Simulation summary

Ir_n (n = 5) on a fluorinated α-Al₂O₃(0001) slab with 15.3 bridging F per nm², most stable 3D or vertical isomer; r2SCAN+rVV10; minimum Ir-Ir interatomic distance in the cluster 2.33 Å; min. distance to a surface fluorine atom 2.51 Å; overall charge state of the cluster from Bader charge analysis 0.04 e; net spin magnetization of the cluster by Hirshfeld partitioning 6.9 Bohr magnetons; cluster/support interaction energy with the isolated cluster kept at its adsorbed geometry (positive for attraction) 0.76 eV